DFT results

| crystal | case | theory | net magnetic moment of the simulation cell (spin only) [μ_B] | highest spin magnetic moment among all atomic sites [μ_B] |
|---|---|---|---|---|
| B8 MgTe | vanadium substituting for Mg, substituted fraction x = 1/36 | HSE06 | 3 | 2.817 |